compound & case & theory & remark & IR intensity per cell from the dynamic dipole normal to the surface [km/mol] \\
\hline
otherwise H-terminated Si(110) & band of the Si-P stretch of PH2 bonded to Si (mixed with the motion of the slab's own bonds; one mode per cell) at the reacting site after the step PH3(g) → PH2* + H* (at two bonded surface atoms (bare Si and bare Si)), cell area 1.3 nm² & GGA-PBEsol & not checked against measurements; the product may have lower forms & 1.6 \\
a-SiO$_2$ with 4.1 surface OH sites per nm² & band of the antisymmetric deformation of CH3 bonded to C (mixed with the scissor of CH2 bonded to C and N; 4 modes per cell) at the reacting site after the step O-H* + O-Hf(NEtMe)3* → (O)2Hf(NEtMe)2* + HNEtMe (earlier: Hf(NEtMe)4 binds at O-H and loses NEtMe as HNEtMe), cell area 1.5 nm² & r²SCAN+rVV10 & not checked against measurements; one small patch, and a learned potential made the glass; the product may have lower forms & 4.7 \\